Computed values

crystal, symmetry, system, theory, result
Mn₃Al₁₀, #194, "substitutional As impurity at the Al site (As_Al) (12-fold site), 1 in 20", GGA-PBEsol, substitutional energy 0.19 eV
YCu₇O₁₂, #204, "neutral missing O atom (V_O), 40-atom cell", r²SCAN, average outward displacement of the defect's nearest neighbors 0.009 Å; largest host-atom relaxation distance 0.219 Å
WMo₂Si₆, #69, -, GGA-PBEsol, Debye temperature derived from elastic moduli 701.4 K
ordered W₀.₅Mo₀.₅Ge₂(110) surface, #123, 11.7 Å film, HSE, WF 4.23 eV
YSc2Al6, P6/mmm, -, r²SCAN+SOC, calculated band-gap energy 0.00 eV
Cu₂HgGeS₃Te(010) surface, #8, 7.9 Å film, HSE, mean NN distance 2.299 Å; distance between the top and bottom atomic planes of the slab 7.749 Å; separation of the closest pair of atoms 2.156 Å
MgCu₄Bi, #216, -, PET-OMAD-S (machine-learned potential), shear modulus (VRH average) 36.07 GPa; modulus of elasticity (Hill average) 95.88 GPa; single-crystal elastic constant C11 131.3 GPa; single-crystal elastic constant C12 74.44 GPa; single-crystal elastic constant C44 42.31 GPa; Poisson's ratio (Voigt–Reuss–Hill average) 0.329
SrRhCoAs₂(100) surface, #119, 3.9 Å film, HSE, total magnetic moment per atom 0.40 μ_B/atom